the gas-phase dissociative electron attachment e⁻ + Ga(dmae) → Ga⁻ + dmae, dmae: 2-dimethylaminoethoxo by B2GP-PLYP-D3(BJ)//ωB97X-D3(BJ) (remark: not checked against measurements; an atom's spin-orbit lowering may be too small) => thermochemical threshold at 0 K 4.45 eV
one W atom on free-standing graphene with a hexavacancy (one ring removed) by r2SCAN+rVV10 (remark: not checked against measurements; the atom falls into the opening, which then holds it; leaving the opening costs more) => energy barrier for passing through the monolayer from the landing site 0.00 eV
amorphous TiO2 with 4.1 OH per nm², reaction Ru(tmm)(CO)3 → Ru(tmm)(CO)2* + CO (Ru(tmm)(CO)3 = tricarbonyl(trimethylenemethane)ruthenium) at a full inhibitor layer of bis(dimethylamino)dimethylsilane (bound by SiMe2(NMe2)2 + H* → SiC4H12N* + C2H7N; 2.0 per nm²), 1.46 nm² cell, gas at 10 Pa by transition-state theory on rev-vdW-DF2//r2SCAN+rVV10 (remark: not checked against measurements; one patch of a glass that a learned potential made; with estimated vibrations) => E$_a$(from adsorbed state, 250 °C) in the Arrhenius rate law 1.96 eV, log10 of the first-order rate constant for reaction of the adsorbed species, in s⁻¹, at 250 °C -6.1, log10(k$_{rev}$/s⁻¹) at 250 °C 10.8, Arrhenius activation energy for product desorption into the gas phase at 250 °C 0.21 eV, common logarithm of k$_{des}$ in s⁻¹ for the volatile product at 250 °C 12.3, log10 of the reactive uptake coefficient at 250 °C -20.0
isolated neutral H–Rb diatomic system, state: lowest found, ratio: interaction energy / unscreened nuclear repulsion energy by scalar-relativistic r2SCAN (remark: not checked against measurements) => screening function at an interatomic distance of 2 Å -0.00552
an isolated pair of neutral Fe and Hf atoms, lowest electronic state found, spin-unrestricted by scalar-relativistic MP2 (remark: unlike r2SCAN's) => 2M_S at R = 0.3 Å 2
titanium tin carbide MAX phase, J ⟂ [11$\bar{2}$0] within the (0001) surface plane, single crystal, Fuchs-Sondheimer-type diffuse surfaces with p = 0 by r2SCAN + a Boltzmann size-effect model (remark: not checked against measurements; its bulk resistivity comes from a calculation that missed its lab check) => resistivity of a 5 nm wide square wire at 295 K 25.7 μΩ-cm, resistivity of a 10 nm wide square wire at 295 K 18.5 μΩ-cm, resistivity of a 20 nm wide square wire at 295 K 14.7 μΩ-cm
low-density a-InGaZnO$_4$ model with ρ = 5.24 g·cm⁻³, Zn atom (neighbours O at 1.87, 1.91 and 1.99 Å; H at 1.74 Å; nearest metal Ga at 2.84 Å; 1.74 Å from the defect) at interstitial H (charge 0; as H on metal; nearest metals Zn at 1.7 Å, Zn at 1.8 Å, In at 3.0 Å, Zn at 3.1 Å and Ga at 3.5 Å) by LAK on r2SCAN geometries (remark: a learned potential made the glass; the structure isn't a minimum in HSE06; this form is never the stable one in HSE06) => atomic s spin population ρ$_s$ in the PAW sphere -0.003 electrons, p-orbital spin population in the atom's PAW sphere 0.031 electrons, d-orbital spin population in the atom's PAW sphere 0.060 electrons
SiN(CH$_3$)$_2$ on Si-terminated tetragonal WSi$_2$(112) by rev-vdW-DF2 (remark: this method missed its lab check) => formation energy ΔE$_f$ with respect to gaseous CH$_4$, NH$_3$, SiH$_4$ and H$_2$ 0.82 eV
Si–Cl bond-breaking reaction between the F⁻ anion and Si(OH)$_3$-Cl with water as solvent, associative pathway, 3 additional explicit waters, etchant concentration 1 mol/L by DLPNO-CCSD(T)/CBS//B3LYP-D4 plus ωB97M-V/SMD solvation (remark: this method missed its lab check) => G$_{rel}$ of the reactant complex (RC) at 25 °C, with the infinitely separated reactants set to zero 8.9 kJ mol⁻¹, ΔG$_{TS1}$ relative to the sum of the isolated reactants (Si–F bond making, T = 25 °C) 29.4 kJ mol⁻¹, G$_{rel}$ of the intermediate (adduct, 25 °C, separated reactants as reference) -11.4 kJ mol⁻¹, free energy of the second transition state (Si–Cl bond breaking) relative to the isolated reactants at 25 °C -8.7 kJ mol⁻¹, relative free energy of the product complex (PC) at 25 °C, with the sum of the isolated reactants set to zero -75.9 kJ mol⁻¹
β-Si$_3$N$_4$(0001) with mixed NH$_2$ (6.0 per nm²) and NH (6.0 per nm²) termination, reaction N-SiH2I* + NH3 → N-SiH2(NH2)* + HI (co-reactant's ligand exchange; following N-H* + SiH2I2 → N-SiH2I* + HI; the grafted Si is bonded to one NH of the surface), 1.50 nm² slab cell by r2SCAN+rVV10 => Si–N distance for the bond formed in the reaction, in the product 1.73 angstrom
aqueous cleavage of the Si-O bond of Si(OSi(OH)3)2F-OSi(OH)3 (a cluster model of SiO2) by OH⁻, associative pathway, 3 additional explicit waters, etchant concentration 1 mol/L by ωB97M-V/SMD//B3LYP-D4 (remark: this method missed its lab check) => ΔG‡(25 °C, largest rise from reactants or any earlier minimum) 56.6 kJ mol⁻¹, log10 of the pseudo-first-order Eyring rate constant per bond in s⁻¹ at 25 °C and 1 mol/L etchant 2.9
bare Cu(111), reaction Ru(tmm)(CO)3 → Ru(tmm)(CO)2* + CO* (Ru(tmm)(CO)3 = tricarbonyl(trimethylenemethane)ruthenium) at a full inhibitor layer of butanethiol (bound by BuSH → C4H9S* + ½ H2; 6.1 per nm²), 1.48 nm² cell, gas at 10 Pa by transition-state theory on optB88-vdW//r2SCAN+rVV10 (remark: not checked against measurements; a structure isn't fully relaxed; a surface atom is drawn up, over an unknown barrier; from a constrained structure, not a true saddle; the final products' energy is unknown; the inhibitors move aside, over an unknown barrier; with estimated vibrations) => log10(r$_{net}$ / s⁻¹) per site at 150 °C, competing reactions neglected -41.2, log10(r$_{net}$ / s⁻¹) per site at 250 °C, competing reactions neglected -33.4, log10(r$_{net}$ / s⁻¹) per site at 350 °C, competing reactions neglected -28.1